With r2SCAN+rVV10, we obtain for Cl3HoNTb [C2/m] a valence-band separation E_v1 − E_v2 of 0.52 eV.
With DFT-r2SCAN, we obtain for BaO2PU [Cmcm] a spacing between the uppermost valence band and the next one of like spin of 0.00 eV.
With DFT-r2SCAN, we obtain for Ag2Au2Zn [Cmc2_1] a Zn-site V_zz of 5.45 ×10²¹ V/m², a zinc electric field gradient (EFG) asymmetry parameter of 0.27, a magnitude of the Zn quadrupole coupling constant of 16.1 MHz and a max. NQR freq. (Zn) of 4.76 MHz.
Calculations on GeNbTi [I4/mmm] with DFT-r2SCAN yield a nearest-neighbour bond length d(Ti–Ge) of 2.61 Å and a smallest niobium–niobium separation d_min of 2.67 Å.
Calculations on CaGa2LaPd5 [P4/mmm] with DFT-r2SCAN yield a ⟨ε_2^inter⟩ (800–2500 nm) of 34.
With r2SCAN+rVV10, we obtain for NaCl-type GdTe a Gd 5d orbital occupancy per atom of 2.3, a Gd 4f orbital occupancy per atom of 7.1, an E_F-referenced center of mass of the occupied Gd 4f partial DOS of -6.32 eV, a Te 5s orbital occupancy per atom of 1.6, an E_F-referenced center of mass of the occupied Te 5s partial DOS of -12.75 eV and a Te 5p orbital occupancy per atom of 4.4.
With DFT-r2SCAN, we obtain for CrNb3Ru2 [Cmmm] a partial DOS of Nb 4d states at E_F per eV and Nb atom of 0.50, a partial DOS of Cr 3d states at E_F per eV and Cr atom of 0.31 and a partial DOS of Ru 4d states at E_F per eV and Ru atom of 0.39.
Calculations on MgNNi2Pd [P4/mmm] with DFT-r2SCAN yield a compression modulus of 171 GPa.